DFT results

Task: estimate the r2SCAN+rVV10//rev-vdW-DF2 result for the reaction Ti(CH3CH(CH3)OH)(CH3CH(CH3)O)2N* → Ti(CH3CH(CH3)O)2N* + CH3CH(CH3)OH* on N/Ti-terminated TiN(100) (remark: this method puts whole depositions too far uphill).
Answer: reaction energy E_rxn, non-interacting separate adsorbates 0.45 eV

Q: What does r2SCAN+rVV10 give for the reaction O-Sn(NMe2)3* → O-SnH(NMe2)2* + MeN=CH2 (β-hydride elimination; following O-H* + Sn(NMe2)4 → O-Sn(NMe2)3* + HNMe2; the grafted Sn is bonded to one O and one OH of the surface) on hydroxylated rutile SnO2(110), with 4.7 terminal OH and 4.7 bridging OH per nm² (1.29 nm² cell) (remark: not checked against measurements; other bonds change too; sensitive to the slab's thickness)?
A: The ΔE to the non-interacting products (reaction energy) is 1.25 eV, the ΔE(ads. products), pre-desorption reaction energy is 0.60 eV and the E_des of the gaseous product is 0.64 eV.

Q: What does optB88-vdW//r2SCAN+rVV10 give for the reaction RuCp2 → Ru(C5H5)* + C5H5* (RuCp2 = bis(cyclopentadienyl)ruthenium) on a-TiO2 with a surface OH coverage of 4.1 per nm² (slab cell with a surface area of 1.46 nm²) (remark: not checked against measurements; one patch of a glass that a learned potential made; the product is barely a minimum)?
A: The reaction energy to the adsorbed products, relative to the separated reactants is 1.08 eV.

Task: estimate the RPBE//rev-vdW-DF2 result for dissociation of adsorbed Rh(CH2CHCH2) into adsorbed Rh(CH2CHCH) and an adsorbed H atom on Si-terminated MnP-type RhSi(011) (axes b < a < c) (remark: this method puts whole depositions too far uphill).
Answer: reaction energy E_rxn, non-interacting separate adsorbates 0.83 eV

Q: What does RPBE//r2SCAN+rVV10 give for the reaction Cl* + H* → HCl(g) (recombinative desorption; both atoms leave one Ge atom) with both atoms from the first of two neighbouring top atoms that aren't dimerised (GeH-Cl and GeH-H) on otherwise H-covered Ge(001)-2×1, strained by +1.5% in its plane (2.64 nm² cell) (remark: not checked against measurements)?
A: The ΔE to the non-interacting products (reaction energy) is 0.89 eV, the ΔE(ads. products), pre-desorption reaction energy is 0.93 eV and the E_des of the gaseous product is -0.04 eV.

Q: What does optB88-vdW//rev-vdW-DF2 give for the reaction Co(iPr-amd)2* → Co(CH3CH(CH2)NC(CH3)NCH(CH3)CH3)(iPr-amd)* + H* on Co/Si-terminated CoSi(100) (iPr-amd: N,N'-diisopropylacetamidinate) (remark: this method puts whole depositions too far uphill; close to its periodic image, so may depend on the cell's size)?
A: The reaction energy E_rxn, non-interacting separate adsorbates is -0.09 eV.

Q: What does rev-vdW-DF2 give for the surface step CH2* + O* → CH* + OH* on the (111) face of nickel (remark: not checked against measurements)?
A: The reaction energy E_rxn, non-interacting separate adsorbates is -0.16 eV.

Q: What does rev-vdW-DF2 on r2SCAN+rVV10 geometries give for the reaction Si-F + H2 → Si-H + HF of one molecule with one Si-F bond in Si36F8O68 model of FSG (SiOF) containing 7 atom % F (for one representative 1.58 Å bond, attacked Si with Si–F 1.58 Å and Si–O 1.61, 1.61 and 1.61 Å, leaving F bonded to 1 Si) (remark: the same calculation in r2SCAN+rVV10 missed its lab check on reaction energies; the glass is a bond-switching model)?
A: The reaction energy E_rxn (w.r.t. the isolated molecule and bare glass, by-product outgassed, negative if downhill) is 1.31 eV.

Q: What does ωB97M-V//r2SCAN+rVV10 give for the etch step (*Si)2SiF2 + F2(g) → (*Si)SiF3 + *SiF (F2 breaking the Si-Si back bond; once the site has reacted with 1 HF) on Si(111), with one H on each top Si atom (1.15 nm² cell) (remark: not checked against measurements; a ligand bridges two atoms, which the equation doesn't show; other bonds change too)?
A: The energy of reaction, separated reactants to product is -6.11 eV.

Task: estimate the optB88-vdW//rev-vdW-DF2 result for the reaction NH3* + I* → NH2* + HI* on Si-terminated NiSi2(111) (remark: not checked against measurements).
Answer: reaction energy E_rxn, non-interacting separate adsorbates 1.06 eV

Task: estimate the rev-vdW-DF2//r2SCAN+rVV10 result for the etch step (*NH)2(*O)Si(OH) + HF(g) → (*NH)2(*O)SiF + H2O(g) (HF replacing OH) on amorphous Si2N2O surface with 1.7 NH2/nm², 3.4 OH/nm² and 3.4 NH/nm² (1.18 nm² slab cell, reaction at the Si with starting bonds of 1.62 and 1.66 Å to O and 1.70 and 1.73 Å to N, of which the 1.62 Å one is cleaved) (remark: not checked against measurements; its edge-sharing tetrahedra may be unusually reactive; one patch of a glass that a learned potential made; one site of one small amorphous model; the surface is metastable, as it has a lower form).
Answer: reaction energy from separated reactants to separated products -0.25 eV, energy change on forming the adsorbed products from the separated reactants -0.65 eV and desorption energy of the gas-phase product 0.41 eV

Task: estimate the optB88-vdW//r2SCAN+rVV10 result for the reaction MoOCl4 → MoOCl3* + Cl* on bare (100) face of copper (slab cell with a surface area of 1.01 nm²) (remark: not checked against measurements).
Answer: reaction energy to the adsorbed products, relative to the separated reactants -2.83 eV

Task: estimate the optB88-vdW//rev-vdW-DF2 result for the bond scission of adsorbed CH2N that gives HCN* and H* on molybdenum (110) (remark: not checked against measurements).
Answer: reaction energy E_rxn, non-interacting separate adsorbates -0.62 eV

Task: estimate the r2SCAN+rVV10//rev-vdW-DF2 result for the bond scission of adsorbed CH2NHC that gives CHNHC* and H* on ruthenium (10-11) (remark: not checked against measurements).
Answer: reaction energy E_rxn, non-interacting separate adsorbates -0.37 eV

Task: estimate the rev-vdW-DF2//r2SCAN+rVV10 result for the reaction CH3* + H* → CH4(g) (recombinative desorption) at two top atoms that surface each other across a trough (Ga-CH3 and N-H) on GaN (10-10) surface, otherwise clean (lateral cell area of 1.32 nm²) (remark: not checked against measurements).
Answer: ΔE to the non-interacting products (reaction energy) 0.97 eV, ΔE(ads. products), pre-desorption reaction energy 0.78 eV and E_des of the gaseous product 0.19 eV

Task: estimate the optB88-vdW//rev-vdW-DF2 result for the reaction SiH2N(C(CH3)(NCH3))(CH3)* → SiHN(C(CH3)(NCH3))(CH3)* + H* on Sc/Si-terminated ScSi(010) (axes c < a < b) (remark: not checked against measurements; the program warned about an electronic state).
Answer: reaction energy E_rxn, non-interacting separate adsorbates -0.23 eV